DFT results

monoclinic zirconia, Hf–Cl complex (Hf_Zr–Cl_O), charge 0, spin 1/2, on the O site with 3 Zr at a mean 2.09 Å, about C1 symmetry, nucleus: Zr with 7 O at 2.06 to 2.29 Å, 3.12 Å from the atom with the most spin
functional: r²SCAN on HSE06 geometries
net spin on the atom (in its Voronoi cell): 0.172 electrons

zircon-type hafnium silicate, vacancy–Si complex (V_Hf–Si_Hf), charge -1, spin 1/2, about C1 symmetry, nucleus: Si with 4 O at 1.59 to 1.67 Å, part of the defect, 3.94 Å from the atom with the most spin
functional: r²SCAN on HSE06 geometries
net spin on the atom (in its Voronoi cell): 0.000 electrons

diamond cubic Si in Fd-3m, Au on Si's site next to Bi on Si's site, charge +1, spin 3/2, about C3v symmetry, nucleus: Si with 4 Si at 2.34 to 2.36 Å, 6.4 Å from the atom with the most spin, mean of 3 alike
functional: PBEsol on HSE06 geometries
remark: the ground state is unsure; not a gapped ground state in this method
net spin on the atom (in its Voronoi cell): 0.027 electrons

monoclinic hafnium oxide, Cu–S complex (Cu_i–S_O), charge 0, spin 1/2, on the O site with 3 Hf at a mean 2.08 Å, about C1 symmetry, nucleus: Hf with 7 O at 2.08 to 2.28 Å and 1 Cu at 2.65 Å, 2.65 Å from the atom with the most spin
functional: DD-PBE0 on HSE06 geometries
remark: this charge is never the stable one
net spin on the atom (in its Voronoi cell): 0.166 electrons

HZO in Pc, Au substituting for Hf (Au_Hf), polar orthorhombic phase, Hf and Zr in alternate (001) planes, charge 0, spin 1/2, about C1 symmetry, nucleus: Hf with 7 O at 2.05 to 2.25 Å, 4.56 Å from the atom with the most spin
functional: DD-PBE0 on HSE06 geometries
net spin on the atom (in its Voronoi cell): 0.000 electrons

rutile SnO2 in P42/mnm, Bi on Sn's site, charge 0, spin 1/2, about D2h symmetry, nucleus: Bi with 6 O at 2.16 to 2.18 Å, part of the defect and with the most spin
functional: r²SCAN on HSE06 geometries
net spin on the atom (in its Voronoi cell): 0.203 electrons

A-lanthanum oxide, vacancy–F complex (V_O–F_O), charge -2, spin 3/2, on the O site with 6 La at a mean 2.73 Å and the O site with 4 La at a mean 2.39 Å, about Cs symmetry, nucleus: La with 6 O at 2.40 to 3.05 Å, 3.76 Å from the atom with the most spin
functional: HSE06 hybrid DFT
remark: the ground state is unsure
net spin on the atom (in its Voronoi cell): 0.360 electrons
net s spin on the atom (in its PAW sphere): 0.004 electrons
net p spin on the atom (in its PAW sphere): 0.015 electrons
net d spin on the atom (in its PAW sphere): 0.124 electrons
net f spin on the atom (in its PAW sphere): 0.019 electrons

diamond (carbon), H–S complex (H_i–S_C), charge 0, spin 1/2, about Cs symmetry, nucleus: C with 4 C at 1.52 to 1.60 Å, 2.77 Å from the atom with the most spin
functional: r²SCAN on HSE06 geometries
net spin on the atom (in its Voronoi cell): 0.011 electrons

4H-silicon carbide, N–Mg complex (N_C–Mg_Si), 4H polytype, charge 0, spin 1/2, on the hexagonal site of C and the quasi-cubic site of Si, about C1 symmetry, nucleus: Si with 4 C at 1.85 to 1.88 Å, 1.85 Å from the atom with the most spin, mean of 2 alike
functional: DD-PBE0 on HSE06 geometries
net spin on the atom (in its Voronoi cell): 0.006 electrons

β-silicon nitride, Hg substituting for Si (Hg_Si), charge +1, spin 3/2, about C1 symmetry, nucleus: Si with 4 N at 1.71 to 1.75 Å, 4.2 Å from the atom with the most spin, mean of 2 alike
functional: HSE06 hybrid DFT
remark: the ground state is unsure
net spin on the atom (in its Voronoi cell): -0.003 electrons
net s spin on the atom (in its PAW sphere): -0.003 electrons
net p spin on the atom (in its PAW sphere): -0.008 electrons
net d spin on the atom (in its PAW sphere): 0.005 electrons

germanium-I, N–C complex (N_Ge–C_Ge), at the measured lattice, charge -2, spin 1/2, about C1 symmetry, nucleus: Ge with 4 Ge at 2.45 to 2.54 Å, 5.61 Å from the atom with the most spin
functional: PBEsol on HSE06 geometries
remark: probably depends on the cell's size
net spin on the atom (in its Voronoi cell): 0.053 electrons

alpha-quartz SiO2 in P3221, N on O's site next to interstitial Li, charge +1, spin 1/2, about C1 symmetry, nucleus: Si with 3 O at 1.60 to 1.61 Å and 1 N at 1.73 Å, 1.73 Å from the atom with the most spin
functional: DD-PBE0 on HSE06 geometries
net spin on the atom (in its Voronoi cell): 0.003 electrons

zinc-blende SiGe in F-43m, Nb on Si's site, an ordered alloy, charge 0, spin 1/2, about D2d symmetry, nucleus: Si with 4 Ge at 2.39 to 2.40 Å, 3.97 Å from the atom with the most spin, mean of 8 alike
functional: r²SCAN on HSE06 geometries
net spin on the atom (in its Voronoi cell): 0.013 electrons

wurtzite GaN in P63mc, interstitial W, charge +2, spin 1, about Cs symmetry, nucleus: W with 4 N at 1.96 to 2.54 Å and 1 Ga at 2.38 Å, part of the defect and with the most spin
functional: r²SCAN on HSE06 geometries
net spin on the atom (in its Voronoi cell): 1.427 electrons

zinc-blende gallium phosphide in F-43m, Ta substituting for Ga (Ta_Ga), charge 0, spin 1, about Td symmetry, nucleus: Ga with 4 P at 2.36 Å, 7.72 Å from the atom with the most spin, mean of 12 alike
functional: PBEsol on HSE06 geometries
net spin on the atom (in its Voronoi cell): 0.002 electrons

wurtzite zinc oxide in P6_3mc, Na–Ag complex (Na_Zn–Ag_Zn), charge -1, spin 1/2, about Cs symmetry, nucleus: Ag with 4 O at 2.02 to 2.26 Å, part of the defect and with the most spin
functional: DD-PBE0 on HSE06 geometries
remark: sensitive to the k-mesh
net spin on the atom (in its Voronoi cell): 0.427 electrons

zinc-blende gallium arsenide, Sn–N complex (Sn_Ga–N_As), charge 0, spin 1/2, about C3v symmetry, nucleus: Ga with 1 N at 2.03 Å and 3 As at 2.47 to 2.52 Å, 2.03 Å from the atom with the most spin, mean of 3 alike
functional: DD-PBE0 on HSE06 geometries
remark: a mean over unlike nuclei or directions
net spin on the atom (in its Voronoi cell): 0.019 electrons

α-Al2O3 in R-3c, La on Al's site next to La on Al's site, charge +1, spin 1/2, about C1 symmetry, nucleus: Al with 6 O at 1.81 to 1.97 Å, 1.97 Å from the atom with the most spin
functional: HSE06 hybrid DFT
net spin on the atom (in its Voronoi cell): 0.003 electrons
net s spin on the atom (in its PAW sphere): -0.001 electrons
net p spin on the atom (in its PAW sphere): 0.001 electrons
net d spin on the atom (in its PAW sphere): 0.002 electrons

bixbyite indium oxide in Ia-3, vacancy–Zr complex (V_In–Zr_In), charge -1, spin 1/2, on the In site with 6 O at a mean 2.18 Å and the In site with 6 O at a mean 2.19 Å, about C1 symmetry, nucleus: Zr with 6 O at 1.97 to 2.26 Å, part of the defect, 5.37 Å from the atom with the most spin
functional: r²SCAN on HSE06 geometries
remark: this charge is never the stable one
net spin on the atom (in its Voronoi cell): 0.000 electrons